DFT results

PBE+D2 gives a neutral interstitial O atom (Oᵢ) in cubic calcium fluoride (CaF₂) (space group Fm-3m) (24-atom cell, Ca-rich) (remark: doubtful: it includes the strain energy of another functional's geometry) a formation energy of 3.15 eV.
PBEsol predicts that neutral antisite In on the Ga sublattice (In_Ga) in trigonal Ga1 In2 N4 Sc1 (space group P3m1) (32-atom cell, from the pure elements) has a formation energy of 0.69 eV.
PBEsol predicts that neutral antisite Sb on the As sublattice (Sb_As) in triclinic As2 Bi1 O10 Sb1 (space group P-1) (28-atom cell, from the pure elements) has a formation energy of 0.54 eV.
PBEsol predicts that neutral antisite Ru on the Mo sublattice (Ru_Mo) in tetragonal Co1 Mo2 Ru1 (space group P4/mmm) (32-atom cell, from the pure elements) has a formation energy of -0.03 eV.
PBE gives a neutral Zn vacancy (V_Zn) in ilmenite-type zinc metastannate (40-atom cell, from the pure elements) a formation energy of 5.94 eV.
r2SCAN predicts that a neutral O self-interstitial (Oᵢ) in orthorhombic ordered Sn₀.₂₅Si₀.₇₅O₂ (space group Cmmm) (24-atom cell, from the pure elements) has a formation energy of 2.92 eV.
PBEsol gives a neutral O vacancy (V_O) in rhombohedral nickel oxide (NiO) (space group R-3m) (28-atom cell, O-rich) a formation energy of 2.45 eV.
PBEsol predicts that a neutral Si vacancy (V_Si) (next to 1 Ge and 3 Sn) in trigonal ordered Si₀.₅Ge₀.₂₅Sn₀.₂₅ (space group P3m1) (36-atom cell, from the pure elements) (remark: doubtful: it includes the strain energy of another functional's geometry) has a formation energy of 0.88 eV.
TPSS predicts that neutral antisite Pb on the Br sublattice (Pb_Br) in laurionite-type HPbOBr (32-atom cell, from the pure elements) (remark: doubtful: it includes the strain energy of another functional's geometry) has a formation energy of 4.38 eV.
PBEsol gives a neutral O vacancy (V_O) (site 8 of 8) in monoclinic ordered Zr₀.₂₅Ti₀.₇₅O₂ (space group Pm) (24-atom cell, from the pure elements) a formation energy of 5.63 eV.
rev-vdW-DF2 gives neutral antisite Ni on the Al sublattice (Ni_Al) in rhombohedral nickel monoaluminide (NiAl) (space group R-3m) (under +1.6% of biaxial strain in the (0001) plane ({111} on the underlying cubic axes), 32-atom cell, Al-rich) (remark: doubtful: it includes the strain energy of another functional's geometry) a formation energy of 1.25 eV.
SevenNet-l3i5 (machine-learned potential) predicts that a neutral O vacancy (4-fold site) in HfTiZr2O8 (space group I-42m) (24-atom cell, from the pure elements) has a formation energy of 5.54 eV.
PBEsol gives a neutral Ge vacancy (site 1 of 9) in Ge3Si (space group Cm) (36-atom cell, Si-rich) (remark: doubtful: it includes the strain energy of another functional's geometry) a formation energy of 2.69 eV.
PBE gives a neutral N vacancy (site 2 of 3) in Sc4InN5 (space group R-3m) (30-atom cell, from the pure elements) (remark: doubtful: it includes the strain energy of another functional's geometry) a formation energy of 3.38 eV.
PBE+D3(BJ) predicts that a neutral N vacancy (V_N) (next to 3 Ge and 1 Si) in cubic ordered Ge₂.₅Si₀.₅N₄ (space group F-43m) (28-atom cell, from the pure elements) (remark: doubtful: it includes the strain energy of another functional's geometry) has a formation energy of 3.46 eV.
SevenNet-l3i5 (machine-learned potential) gives a neutral F vacancy (V_F) in cubic perovskite rubidium magnesium fluoride (35-atom cell, from the pure elements) a formation energy of 5.51 eV.
PBEsol+D3(BJ) predicts that a neutral interstitial H atom (Hᵢ) in rhombohedral Al1 In1 O3 (space group R32) (40-atom cell, from the pure elements) (remark: doubtful: it includes the strain energy of another functional's geometry) has a formation energy of 1.80 eV.
MACE-MPA-0 (machine-learned potential) predicts that a neutral O interstitial in PbFCl-type CaFBr (space group P4/nmm) (24-atom cell, from the pure elements) (remark: doubtful: it relaxed to a cell whose proportions differ from the given one's by over 8%) has a formation energy of 0.08 eV.
PET-OMat-S (machine-learned potential) gives a neutral Ni-on-Al antisite (next to 8 Al and 4 Ni) in NiAl5 (space group P2/m) (36-atom cell, Al-rich) a formation energy of -0.22 eV.
PBE predicts that a neutral Co interstitial in CoNi3Si8 (space group Pm-3m) (24-atom cell, from the pure elements) (remark: doubtful) has a formation energy of 0.08 eV.
MS2 gives a neutral Ge-on-Co antisite (6-fold site) in Ti4Co7Ge6 (space group Im-3m) (34-atom cell, from the pure elements) (remark: doubtful: it includes the strain energy of another functional's geometry) a formation energy of 4.67 eV.
SevenNet-0+D3(BJ) (machine-learned potential) gives a neutral O vacancy (V_O) (next to 2 Ti) in tetragonal lead titanate (space group P4mm) (30-atom cell, from the pure elements) a formation energy of 5.10 eV.
PBEsol gives a neutral In interstitial in Cs2AgInCl6 double perovskite (space group Fm-3m) (30-atom cell, from the pure elements) a formation energy of 1.69 eV.
SevenNet-0+D3(BJ) (machine-learned potential) predicts that a neutral Ga vacancy (V_Ga) in orthorhombic ordered In₀.₅Ga₀.₅N (space group Pmc2₁) (32-atom cell, from the pure elements) has a formation energy of 7.53 eV.